DFT results

When half-Heusler HfPdSn is calculated with DFT-r2SCAN, the electron effective mass is 0.54 electron masses.